Calculated properties

Q: What does derived from our DFT code (r2SCAN) and from the RPA on formation and cohesion (on PBEsol's orbitals) give for NaN3 [C2/m]?
A: The excess of the RPA's formation energy over the functional's is 0.17 eV per atom.

Task: estimate the derived from our DFT code (r2SCAN) and from the RPA on formation and cohesion (on PBEsol's orbitals) result for Al2ScLa [P4/mmm, no. 123].
Answer: excess of the RPA's formation energy over the functional's 0.01 eV per atom

Task: estimate the derived from VASP (BEEF-vdW) and from the RPA on formation and cohesion (on PBEsol's orbitals) result for rocksalt lanthanum monoarsenide.
Answer: excess of the RPA's formation energy over the functional's -0.09 eV per atom

Task: estimate the derived from VASP (r2SCAN) and from the RPA on formation and cohesion (on r2SCAN's orbitals) result for VNaN2 [I-42d, no. 122].
Answer: excess of the RPA's formation energy over the functional's 0.26 eV per atom